Simulation summary

RPBE run on hcp-Ru STGB (11-23)[1-100] with Co solute, solute coverage of one atom per 0.83 nm² (remark: the same calculation in r2SCAN missed its lab check) finished: segregation energy from a substitutional site in bulk Ru (negative if bound) (most stable site) = -0.25 eV
r²SCAN run on W segregated to the coincidence interface between Ru(0001) and Ta-terminated TaN(0001) in the WC structure, substitutional at the Ru site under greatest compression, 1.01 nm² per solute, 16:13 supercell matching, rotation 13.9°, in-plane strain in TaN of 2.2% and 2.2% (remark: not checked against measurements; an idealized interface, with no sites tried inside the TaN) finished: segregation energy from a substitutional site in bulk Ru (negative if bound) = 0.14 eV